Al3NbN4 (P63/mmc) by r2SCAN meta-GGA => theoretical density 5.39 g/cm^3, energy relative to the most stable decomposition products 130 meV atom⁻¹, cohesive energy (E_coh) 5.97 eV/atom
Cs2Zr6TiTa2C6Bi4 (R-3) by r2SCAN meta-GGA => theoretical density 7.69 g/cm^3, energy relative to the most stable decomposition products 76 meV atom⁻¹, cohesive energy (E_coh) 6.03 eV/atom, N(EF) 0.30 per eV per atom
CaMgSnS4 (Pmc21) by r²SCAN+rVV10 => theoretical density 3.61 g/cm^3, energy relative to the most stable decomposition products 28 meV atom⁻¹, cohesive energy (E_coh) 4.20 eV/atom
Ta48CrSi15 (P1) by r2SCAN meta-GGA => theoretical density 14.15 g/cm^3, energy relative to the most stable decomposition products 21 meV atom⁻¹, cohesive energy (E_coh) 7.55 eV/atom, N(EF) 0.59 per eV per atom
CaBi2O4 (I4/mmm) by r²SCAN+rVV10 => theoretical density 7.48 g/cm^3, energy relative to the most stable decomposition products 50 meV atom⁻¹, cohesive energy (E_coh) 4.54 eV/atom
ScW2Mo (P4/nmm) by DFT (PBEsol) => theoretical density 12.26 g/cm^3, energy relative to the most stable decomposition products 13 meV atom⁻¹, N(EF) 0.58 per eV per atom
V3AlC2 (P63/mmc) by r2SCAN meta-GGA => theoretical density 5.19 g/cm^3, energy relative to the most stable decomposition products 4 meV atom⁻¹, cohesive energy (E_coh) 6.08 eV/atom, N(EF) 0.49 per eV per atom
barium ruthenate (Pn-3) by r2SCAN meta-GGA => theoretical density 6.78 g/cm^3, energy relative to the most stable decomposition products 164 meV atom⁻¹, cohesive energy (E_coh) 5.25 eV/atom, N(EF) 0.23 per eV per atom
(H3O)4(N2O5)(NO3)4 (C2) by r²SCAN+rVV10 => theoretical density 1.85 g/cm^3, energy relative to the most stable decomposition products 20 meV atom⁻¹, cohesive energy (E_coh) 3.62 eV/atom
KNa3Nb2SbAsO12 (C2/m) by r2SCAN meta-GGA => theoretical density 4.24 g/cm^3, cohesive energy (E_coh) 4.97 eV/atom
Ru4ZnSi3 (Im-3m) by r2SCAN meta-GGA => theoretical density 9.19 g/cm^3, energy relative to the most stable decomposition products 38 meV atom⁻¹, cohesive energy (E_coh) 5.58 eV/atom, N(EF) 0.45 per eV per atom
CsGdRu4Si4 (P4/mmm) by r2SCAN meta-GGA => theoretical density 6.43 g/cm^3, energy relative to the most stable decomposition products 130 meV atom⁻¹, cohesive energy (E_coh) 5.46 eV/atom, N(EF) 0.49 per eV per atom
MgHgTe2 (R-3m) by r²SCAN+rVV10 => theoretical density 5.67 g/cm^3, energy relative to the most stable decomposition products 137 meV atom⁻¹, cohesive energy (E_coh) 2.35 eV/atom
Ca3MgSnTe5 (R3m) by r²SCAN+rVV10 => theoretical density 4.85 g/cm^3, energy relative to the most stable decomposition products 31 meV atom⁻¹, cohesive energy (E_coh) 3.83 eV/atom
NaInTe2 (R-3m) by r²SCAN+rVV10 => theoretical density 5.49 g/cm^3, energy relative to the most stable decomposition products 32 meV atom⁻¹, cohesive energy (E_coh) 2.88 eV/atom
Bi7Se11 (R-3m) by r²SCAN+rVV10 => theoretical density 7.40 g/cm^3, energy relative to the most stable decomposition products 40 meV atom⁻¹, cohesive energy (E_coh) 3.03 eV/atom, N(EF) 0.25 per eV per atom
Li3Ta3B8 (R-3m) by r2SCAN meta-GGA => theoretical density 7.11 g/cm^3, energy relative to the most stable decomposition products 48 meV atom⁻¹, cohesive energy (E_coh) 6.13 eV/atom, N(EF) 0.23 per eV per atom
C (Fd-3m) by r2SCAN meta-GGA => theoretical density 3.54 g/cm^3, energy relative to the most stable decomposition products 113 meV atom⁻¹, cohesive energy (E_coh) 7.50 eV/atom [measured: density = 3.5 g/cm³ (diamond (bort)), cohesive energy = 7.39 eV per atom (diamond, heat of vaporisation)]
CaPdGe3 (Pm-3n) by DFT (PBEsol) => theoretical density 6.46 g/cm^3, N(EF) 0.28 per eV per atom
BiCuSc2Mo6O24 (P21) by r2SCAN meta-GGA => theoretical density 3.91 g/cm^3, energy relative to the most stable decomposition products 31 meV atom⁻¹, cohesive energy (E_coh) 5.61 eV/atom
LiCaMgPd13Si2 (P4mm) by r2SCAN meta-GGA => theoretical density 9.00 g/cm^3, energy relative to the most stable decomposition products 51 meV atom⁻¹, cohesive energy (E_coh) 4.30 eV/atom, N(EF) 0.59 per eV per atom
manganese aluminum (P-1) by r2SCAN meta-GGA => theoretical density 4.88 g/cm^3, energy relative to the most stable decomposition products 26 meV atom⁻¹, cohesive energy (E_coh) 3.71 eV/atom, N(EF) 0.40 per eV per atom [measured: MnAl (τ (L1_0), P4/mmm): density = 5.2 g/cm³]
TiMn2Co4Sb3 (P3m1) by r2SCAN meta-GGA => theoretical density 8.27 g/cm^3, energy relative to the most stable decomposition products 39 meV atom⁻¹, cohesive energy (E_coh) 4.05 eV/atom, N(EF) 0.29 per eV per atom
Hf3BN (P21/m) by r2SCAN meta-GGA => theoretical density 12.91 g/cm^3, energy relative to the most stable decomposition products -9 meV atom⁻¹, cohesive energy (E_coh) 7.22 eV/atom, N(EF) 0.49 per eV per atom